{"formula": "reaction Ti(CH3)2Cp2* → Ti(CH2)(CH3)Cp2* + H* on Si-terminated C54-TiSi2(111) precovered with 17.6 Ti per nm²", "case": "A = 1.82 nm²", "xc": "harmonic transition-state theory on optB88-vdW//rev-vdW-DF2", "remark": "the same calculation in rev-vdW-DF2 missed its lab check on clean surfaces' barriers; the program warned about an electronic state; may be too fast, as any rise to the separated fragments isn't counted", "log10 of the fraction of gas-phase collisions with the surface that lead to reaction at 300 °C": 0.0}